r²SCAN predicts that Ga2Ru2SrB (space group P4/mmm, no. 123) has a mean Bader charge on strontium atoms of 1.37 e, a mean Bader charge on ruthenium atoms of -0.49 e, a mean Bader charge on gallium atoms of -0.03 e and a mean Bader charge on boron atoms of -0.34 e.
r²SCAN+rVV10 gives Ag3TeS4 (space group I-42m, no. 121) a mean Bader charge on silver atoms of 0.45 e, a mean Bader charge on tellurium atoms of 1.20 e and a mean Bader charge on sulfur atoms of -0.64 e.
r²SCAN gives ordered BaHf0.5Ti0.5N2 (space group P4mm, no. 99) a mean Bader charge on barium atoms of 1.40 e, a mean Bader charge on hafnium atoms of 2.26 e, a mean Bader charge on titanium atoms of 1.96 e and a mean Bader charge on nitrogen atoms of -1.75 e.
r²SCAN gives Au2PdLa (space group Pmmn, no. 59) a mean Bader charge on lanthanum atoms of 1.61 e, a mean Bader charge on palladium atoms of -0.44 e and a mean Bader charge on gold atoms of -0.58 e.
r²SCAN predicts that Ga5PdCa2 (space group Cmcm, no. 63) has a mean Bader charge on calcium atoms of 1.39 e, a mean Bader charge on palladium atoms of -1.12 e and a mean Bader charge on gallium atoms of -0.33 e.
r²SCAN+rVV10 predicts that InCaP (space group Pnma, no. 62) has a mean Bader charge on calcium atoms of 1.41 e, a mean Bader charge on indium atoms of 0.10 e and a mean Bader charge on phosphorus atoms of -1.51 e.
r²SCAN gives Rh2MgYSi2 (space group P-3m1, no. 164) a mean Bader charge on yttrium atoms of 1.74 e, a mean Bader charge on magnesium atoms of 1.61 e, a mean Bader charge on rhodium atoms of -1.41 e and a mean Bader charge on silicon atoms of -0.26 e.
r²SCAN+rVV10 gives C9H11Cl2NO2 (space group C2/m, no. 12) a mean Bader charge on carbon atoms of 0.36 e, a mean Bader charge on hydrogen atoms of 0.09 e, a mean Bader charge on oxygen atoms of -1.18 e, a mean Bader charge on nitrogen atoms of -1.32 e and a mean Bader charge on chlorine atoms of -0.27 e.
r²SCAN gives ZnSc6As2 (space group P-62m, no. 189) a mean Bader charge on scandium atoms of 1.22 e, a mean Bader charge on zinc atoms of -2.82 e and a mean Bader charge on arsenic atoms of -2.24 e.
r²SCAN gives Ru2MnHf (space group P4/mmm, no. 123) a mean Bader charge on hafnium atoms of 1.59 e, a mean Bader charge on manganese atoms of 0.62 e and a mean Bader charge on ruthenium atoms of -1.11 e.
r²SCAN+rVV10 gives PtBi6PbI12 (space group R-3, no. 148) a mean Bader charge on lead atoms of 0.99 e, a mean Bader charge on bismuth atoms of 0.92 e, a mean Bader charge on platinum atoms of -1.26 e and a mean Bader charge on iodine atoms of -0.44 e.
r²SCAN gives MgCdTi2O6 (space group R3) a mean Bader charge on magnesium atoms of 1.77 e, a mean Bader charge on cadmium atoms of 1.35 e, a mean Bader charge on titanium atoms of 2.32 e and a mean Bader charge on oxygen atoms of -1.29 e.
r²SCAN predicts that In2Nb13 (space group P-1, no. 2) has a mean Bader charge on niobium atoms of 0.10 e and a mean Bader charge on indium atoms of -0.66 e.
r²SCAN gives AgMg2Gd (space group Fm-3m, no. 225) a mean Bader charge on gadolinium atoms of 0.69 e, a mean Bader charge on magnesium atoms of 1.05 e and a mean Bader charge on silver atoms of -2.78 e.
r²SCAN predicts that SnCuCa (space group Pnma, no. 62) has a mean Bader charge on calcium atoms of 1.36 e, a mean Bader charge on copper atoms of -0.57 e and a mean Bader charge on tin atoms of -0.79 e.
r²SCAN gives Ga5Y4Ge2 (space group P2/m, no. 10) a mean Bader charge on yttrium atoms of 1.60 e, a mean Bader charge on gallium atoms of -0.81 e and a mean Bader charge on germanium atoms of -1.18 e.
r²SCAN gives Cu3Mn (space group I4/mmm, no. 139) a mean Bader charge on manganese atoms of 0.68 e and a mean Bader charge on copper atoms of -0.23 e.
r²SCAN+rVV10 gives KPBr4 (space group P21/c, no. 14) a mean Bader charge on potassium atoms of 0.86 e, a mean Bader charge on phosphorus atoms of 0.89 e and a mean Bader charge on bromine atoms of -0.44 e.
r²SCAN predicts that In3Zn3Sc2 (space group P-6m2, no. 187) has a mean Bader charge on scandium atoms of 1.41 e, a mean Bader charge on zinc atoms of -0.42 e and a mean Bader charge on indium atoms of -0.52 e.
r²SCAN gives Ca3LaB24 (space group Cmmm) a mean Bader charge on calcium atoms of 1.55 e, a mean Bader charge on lanthanum atoms of 1.86 e and a mean Bader charge on boron atoms of -0.27 e.
r²SCAN gives LaSc2Au4Al (space group R-3m) a mean Bader charge on lanthanum atoms of 1.65 e, a mean Bader charge on scandium atoms of 1.63 e, a mean Bader charge on gold atoms of -1.55 e and a mean Bader charge on aluminum atoms of 1.29 e.
r²SCAN+rVV10 gives C10H8BrN (space group P21/c, no. 14) a mean Bader charge on carbon atoms of 0.02 e, a mean Bader charge on hydrogen atoms of 0.15 e, a mean Bader charge on nitrogen atoms of -1.26 e and a mean Bader charge on bromine atoms of -0.12 e.
r²SCAN gives CuPd4Sb (space group Cmmm, no. 65) a mean Bader charge on palladium atoms of -0.25 e, a mean Bader charge on copper atoms of 0.28 e and a mean Bader charge on antimony atoms of 0.71 e.
r²SCAN gives AmOS (space group Cmce, no. 64) a mean Bader charge on americium atoms of 1.98 e, a mean Bader charge on oxygen atoms of -1.32 e and a mean Bader charge on sulfur atoms of -0.66 e.
r²SCAN predicts that Sn2NiLa4 (space group P21/m, no. 11) has a mean Bader charge on lanthanum atoms of 1.17 e, a mean Bader charge on nickel atoms of -1.22 e and a mean Bader charge on tin atoms of -1.72 e.
r²SCAN gives Rh2Ti2La (space group I4/mmm, no. 139) a mean Bader charge on lanthanum atoms of 1.39 e, a mean Bader charge on titanium atoms of 1.23 e and a mean Bader charge on rhodium atoms of -1.92 e.
r²SCAN predicts that CuBaGe2 (space group R-3m, no. 166) has a mean Bader charge on barium atoms of 1.14 e, a mean Bader charge on copper atoms of -0.23 e and a mean Bader charge on germanium atoms of -0.45 e.
r²SCAN gives Al8YBa3 (space group R3m, no. 160) a mean Bader charge on barium atoms of 0.93 e, a mean Bader charge on yttrium atoms of 1.46 e and a mean Bader charge on aluminum atoms of -0.53 e.
r²SCAN gives MgTiPd6 (space group P4/mmm) a mean Bader charge on magnesium atoms of 1.61 e, a mean Bader charge on titanium atoms of 1.60 e and a mean Bader charge on palladium atoms of -0.53 e.
r²SCAN+U predicts that MoLi2OF5 (space group Cm, no. 8) has a mean Bader charge on lithium atoms of 0.92 e, a mean Bader charge on molybdenum atoms of 2.84 e, a mean Bader charge on oxygen atoms of -0.89 e and a mean Bader charge on fluorine atoms of -0.76 e.
r²SCAN predicts that HfYAs2 (space group R-3m, no. 166) has a mean Bader charge on yttrium atoms of 1.74 e, a mean Bader charge on hafnium atoms of 1.80 e and a mean Bader charge on arsenic atoms of -1.77 e.
r²SCAN gives Ru3La4 (space group C2/m, no. 12) a mean Bader charge on lanthanum atoms of 1.01 e and a mean Bader charge on ruthenium atoms of -1.35 e.